Calculated properties

Compound  System  Method  Remark  Result
Σ5 (210)[001] symmetric tilt grain boundary in fcc Cu  loaded normal to the GB at 0 K, lateral dimensions fixed, 30-site bicrystal, minimum width 3.6 Å, GB spacing 12 Å, 520 eV cutoff, strain relative to the clean bicrystal length, tension positive  DFT (r2SCAN)  -  stress along the loading direction at 0% strain 0.1 GPa; stress along the loading direction at 3% strain 5.1 GPa; stress along the loading direction at 6% strain 9.4 GPa; stress along the loading direction at 9% strain 12.8 GPa; stress along the loading direction at 12% strain 15.6 GPa; stress along the loading direction at 15% strain 17.8 GPa
perfect crystal of bcc Mo  tension normal to (310) at 0 K, lateral lattice fixed, no shear, smallest cell so no slip is possible, tensile stress positive  RPBE  -  stress along the loading direction at 18% strain 36.3 GPa; stress along the loading direction at 21% strain 36.8 GPa; stress along the loading direction at 24% strain 37.2 GPa; stress along the loading direction at 27% strain 37.4 GPa; stress along the loading direction at 27.75% strain 37.4 GPa; stress along the loading direction at 28.5% strain 37.4 GPa
interstitially O-doped Σ9 (114)[1-10] symmetric tilt GB of bcc W  1 O atom per 0.21 nm² of GB, loaded normal to the GB at 0 K, lateral dimensions fixed, 34-site bicrystal, minimum width 4.5 Å, GB spacing 13 Å, strain relative to the clean bicrystal length, tension positive  DFT-PBEsol  not fully relaxed  stress along the loading direction at 15.75% strain 19.5 GPa; stress along the loading direction at 16.5% strain 19.5 GPa; stress along the loading direction at 18% strain 19.6 GPa